DFT results

1. tetragonal La2 N2 Ni2 Si1 Sn1 in #99, superlattice period 1 + 1: DFT (LDA) density of states within about 0.4 eV of the Fermi level 0.432 states/eV per atom
2. ScRuGa in Imma: DFT-r2SCAN density of states within about 0.4 eV of the Fermi level 0.696 states/eV per atom
3. Cr3Si-type Nb₃Pt: DFT (LDA) density of states within about 0.4 eV of the Fermi level 1.117 states/eV per atom
4. CrHfCN in I-4m2, 1 + 1 superlattice: r²SCAN+rVV10 density of states within about 0.4 eV of the Fermi level 0.244 states/eV per atom, spin polarisation near the Fermi level 40.54 %, largest spin moment on one atom 2.562 μB, orbital moment of the most magnetic element -0.010 μB
5. rhombohedral Fe1 Mo1 Ti3 V3 in #146, superlattice period 1 + 1: WC density of states within about 0.4 eV of the Fermi level 1.221 states/eV per atom
6. tetragonal Al1 C2 Mg1 Y6 in #123, superlattice period 1 + 1: DFT-r2SCAN density of states within about 0.4 eV of the Fermi level 0.628 states/eV per atom
7. tetragonal Ge3 Pd4 Sr2 Zn1 in #115: DFT-HSE06 density of states within about 0.4 eV of the Fermi level 0.419 states/eV per atom
8. NbVRe2B4 in Amm2: DFT-r2SCAN density of states within about 0.4 eV of the Fermi level 0.400 states/eV per atom